crystal	symmetry	system	functional	remark	formation energy [eV per atom]	observed
Ta₄Sn₄C₅Ge₃	P3m1	-	optB88-vdW	doubtful: it includes the strain energy of another functional's geometry	0.38	-
NbV₂C₃	P3̄m1	-	r²SCAN+D3(BJ)	-	-0.59	-
LuCaBaAsO₆	F4̄3m	-	DFT-PBE	-	-2.57	-
ReSeTe	P-6m2	-	DFT-PBE	doubtful: it includes the strain energy of another functional's geometry	0.18	-
ordered W₀.₂₅Mo₀.₇₅Si₂	C2/m	-	DFT (LDA)	doubtful: it includes the strain energy of another functional's geometry	-0.56	-
Ti₂CaPbO₆	P4/mmm	-	DFT (r2SCAN)	doubtful: it includes the strain energy of another functional's geometry	-2.99	-
Nb₂LiNaS₆	R3	-	DFT-PBEsol	-	-1.02	-
Pb₄Au	Ccce	initial space group Ccce	SevenNet-l3i5 (machine-learned potential)	-	-0.06	-
HfCoSi2	Immm	-	DFT-PBE	-	-0.72	-
Mg3Cu5S7Se	P3m1	-	optB88-vdW	doubtful: it includes the strain energy of another functional's geometry	-0.73	-
Ta₂AlLaO₈	C2	-	revPBE	doubtful: it includes the strain energy of another functional's geometry	-2.80	-
NbVWS8	Cm	-	DFT-PBEsol	-	-0.41	-
Ga₂PBr	R3m	-	PET-MAD-S 1.6 (machine-learned potential)	doubtful: it includes the strain energy of another functional's geometry	-0.34	-
TaVC₂	P4/mmm	-	PET-OMat-S (machine-learned potential)	-	-0.52	-
ordered In₁.₅Al₀.₅O₃	R32	R3-type order, 38% pairs of dissimilar atoms	SevenNet-0 (machine-learned potential)	-	-1.91	-
Mg4HfN4	P-43m	-	PET-MAD-S 1.6 (machine-learned potential)	-	-0.95	-
AgSbS2	R3m	-	DFT-PBEsol	-	-0.15	AgSbS2 (phase not stated): formation enthalpy -103 kJ/mol (298 K, EMF)
MgLaAlO4	I4mm	-	DFT-PBE	doubtful: it includes the strain energy of another functional's geometry	-2.30	-
NiTmGe	Pnma	-	DFT-PBE	-	-0.81	-
ordered Cd₀.₅Hg₀.₅Te	Pmc2₁	-	PET-OMAD-S (machine-learned potential)	-	-0.25	-
LiBTe₂	P3m1	-	SevenNet-l3i5 (machine-learned potential)	-	-0.08	-
Zr3Sn3N8	R3	-	PET-OMAD-S (machine-learned potential)	-	-0.61	-
CuCNS	P6₃mc	-	DFT-PBE	-	0.14	-
indium(II) telluride	-	2D slab	PBE+D4	-	-0.19	-
Zr₂ScKO₆	Amm2	-	DFT (r2SCAN)	doubtful: it includes the strain energy of another functional's geometry	-3.30	-
Re₂ZrHfSi₂	P6̄2m	-	DFT (r2SCAN)	doubtful: it includes the strain energy of another functional's geometry	-0.85	-
WHg₈SSe₆	P3m1	-	PET-OMAD-S (machine-learned potential)	doubtful: it includes the strain energy of another functional's geometry	0.21	-
2H-SiC	P63mc	-	DFT (r2SCAN)	-	-0.36	SiC (phase not stated): formation enthalpy -65.3 kJ/mol (298 K)
W₂HfCN₂	P3m1	-	DFT (LDA)	doubtful: it includes the strain energy of another functional's geometry	-0.65	-
TiAl₂BaO₆	P4/mmm	-	SCAN	-	-2.91	-
WTeO₆	R3̄	-	DFT (r2SCAN)	doubtful: it includes the strain energy of another functional's geometry	-1.64	-
CdHgNi4O8	F-43m	-	DFT-PBE	doubtful: it includes the strain energy of another functional's geometry	-0.68	-